- trigonal IrTeCl in P3m1: HSE06 calculated minimum direct energy gap 2.51 eV
- rhombohedral KPd2O3 in R-3m: HSE06+D3 calculated minimum direct energy gap 2.32 eV, mass density 5.21 g/cm³
- orthorhombic Sc2ClF5 in Cmmm: HSE06 calculated minimum direct energy gap 6.10 eV
- Cs4Sb2I3Cl9 in P4mm: HSEsol calculated minimum direct energy gap 0.76 eV, calculated fundamental gap including spin–orbit effects 0.63 eV, mass density 3.90 g/cm³, E_hull (compound itself excluded from the hull) 32 meV atom⁻¹